First-principles data

Rb2PuI4Cl2 (space group #2)
functional: HSE06
theoretical VBM–CBM gap: 1.5 eV

La2Ni12Si7 (space group #174)
functional: r2SCAN
theoretical VBM–CBM gap: 0.0 eV

Rb2CuPuBr6 (space group C2/m)
functional: HSE06
theoretical VBM–CBM gap: 3.0 eV

PuSbTe (space group #129)
functional: HSE06
theoretical VBM–CBM gap: 0.0 eV

Tl2UO2(TeO3)2 (space group #14)
functional: r2SCAN+rVV10
theoretical VBM–CBM gap: 1.9 eV

Fr2RbCmF6 (space group Fm-3m)
functional: HSE06
theoretical VBM–CBM gap: 5.3 eV

FrTi2Br7 (space group #11)
functional: HSE06
theoretical VBM–CBM gap: 2.7 eV

YbCoB5O10 (space group P21/c)
functional: r2SCAN+U
theoretical VBM–CBM gap: 0.5 eV

TaIrSe4 (space group Pmn21)
functional: HSE06
theoretical VBM–CBM gap: 0.7 eV

In2NpCl6 (space group #136)
functional: HSE06
theoretical VBM–CBM gap: 1.8 eV

Sr2CdIrO6 (space group C2/m)
functional: HSE06
theoretical VBM–CBM gap: 2.0 eV

Sc2O2IBr (space group #12)
functional: HSE06
theoretical VBM–CBM gap: 3.7 eV